Computed values

- monoclinic As2Sb2TeSe2 (#6): mBEEF (remark: doubtful: it includes the strain energy of another functional's geometry) formation energy referenced to the R-3m phases of As2Sb2Te3 and As2Sb2Se3 10.20 meV per atom